First-principles data

MnSO4 [Cmcm] by HSEsol (remark: in its own antiferromagnetic order) -> magnetization M 0.00 μ_B/atom
Lu [P6<sub>3</sub>/mmc] by rVV10 -> magnetization M 0.00 μ_B/atom
NaYbP<sub>2</sub>S<sub>6</sub> [P-1] by vdW-DF3-opt2 -> magnetization M 0.09 μ_B/atom
Mn<sub>3</sub>Ta<sub>2</sub>O<sub>8</sub> [I4<sub>1</sub>/a] by vdW-DF-cx (remark: in its own antiferromagnetic order) -> magnetization M 0.00 μ_B/atom